When TlSbS2 in R3 is calculated with r2SCAN with spin-orbit coupling, the VBM spin splitting (r2SCAN) is 19 meV, the α_R (VBM, r2SCAN) is 0.43 eV Å, the single-axis spin fraction at the valence band edge in r²SCAN is 58 %, the overall uniaxial spin fraction at the valence band maximum in r²SCAN is 58 % and the r2SCAN spin splitting at the conduction band minimum is 56 meV.

When ZnPtTeO6 in P321 is calculated with r2SCAN with spin-orbit coupling, the VBM spin splitting (r2SCAN) is 10 meV, the r2SCAN spin splitting at the conduction band minimum is 10 meV, the r²SCAN conduction-band-edge Rashba constant is 0.16 eV Å, the uniaxial spin fraction at the CB edge (r2SCAN) is 44 % and the overall proportion of CBM spin polarization along one axis from r2SCAN is 44 %.

When Zr3Po3I2Cl12 in P2 is calculated with r2SCAN with spin-orbit coupling, the VBM spin splitting (r2SCAN) is 276 meV, the r2SCAN k-linear spin-splitting coefficient at the VBM is 2.04 eV Å, the r2SCAN Rashba fraction of the VBM spin texture is 8 %, the single-axis spin fraction at the valence band edge in r²SCAN is 100 % and the overall uniaxial spin fraction at the valence band maximum in r²SCAN is 100 %.

We ran r2SCAN with spin-orbit coupling on SnWO4 in Cc and found that its VBM spin splitting (r2SCAN) is 0.000 meV, its α_R (VBM, r2SCAN) is 0.09 eV Å, its single-axis spin fraction at the valence band edge in r²SCAN is 98 %, its overall uniaxial spin fraction at the valence band maximum in r²SCAN is 98 % and its r2SCAN spin splitting at the conduction band minimum is 167 meV.

When Na2PtH6 in Fm-3m is calculated with r2SCAN with spin-orbit coupling, the VBM spin splitting (r2SCAN) is 0.000 meV, the α_R (VBM, r2SCAN) is 0.00 eV Å, the r2SCAN spin splitting at the conduction band minimum is 0.000 meV, the r²SCAN conduction-band-edge Rashba constant is 0.00 eV Å and the valley splitting energy at the top of the valence band with the r2SCAN meta-GGA is 0.000 meV.

We ran r2SCAN with spin-orbit coupling on AuSiSb in Cc and found that its VBM spin splitting (r2SCAN) is 40 meV, its r2SCAN spin splitting at the conduction band minimum is 45 meV and its valley splitting energy at the top of the valence band with the r2SCAN meta-GGA is 40 meV.

When Rb2TeI2Cl4 in P-1 is calculated with r2SCAN with spin-orbit coupling, the VBM spin splitting (r2SCAN) is 0.000 meV, the α_R (VBM, r2SCAN) is 0.00 eV Å, the r2SCAN spin splitting at the conduction band minimum is 0.000 meV, the r²SCAN conduction-band-edge Rashba constant is 0.00 eV Å and the valley splitting energy at the top of the valence band with the r2SCAN meta-GGA is 0.000 meV.

We ran r2SCAN with spin-orbit coupling on HgGeTe5 in I-4 and found that its VBM spin splitting (r2SCAN) is 94 meV, its α_R (VBM, r2SCAN) is 0.51 eV Å, its single-axis spin fraction at the valence band edge in r²SCAN is 67 %, its overall uniaxial spin fraction at the valence band maximum in r²SCAN is 65 % and its r2SCAN spin splitting at the conduction band minimum is 76 meV.